Computed values

LiMnF₃ [P6₃22, No. 182] by MACE-MPA-0 (machine-learned potential) (remark: not the ground state) -> structural energy difference relative to the Pccn form 2.05 meV per atom
α-quartz SiO₂ [P3₂21, No. 154] by LDA (remark: doubtful: it includes the strain energy of another functional's geometry) -> structural energy difference relative to the Pccn form -29.30 meV per atom